First-principles data

[GGA-PBEsol] zircon VLuO4, +3% isotropic strain within the (001) plane: average electron effective mass = 1.13 m₀
[r²SCAN] K2BeF4 in I-42m: average electron effective mass = 0.64 m₀
[rVV10] PtZrS4 in C2/m: average electron effective mass = 0.80 m₀
[HSE06+D3] Si6H14O5 in C2, at p = 3 GPa: average electron effective mass = 1.08 m₀
[DFT-LDA] SnIn2BaO6 in R-3: average electron effective mass = 0.32 m₀
[GGA-PBEsol] Ta2O5 in C2/m, -0.75% biaxial strain in the (010) plane: average electron effective mass = 0.70 m₀
[DFT-LDA] Rb2MgBr2Cl2 in I4/mmm: average electron effective mass = 0.34 m₀
[r²SCAN] Zn3Mg2Se2O3 in P1, lattice fixed to that of Mg2Zn3S2O3: average electron effective mass = 0.21 m₀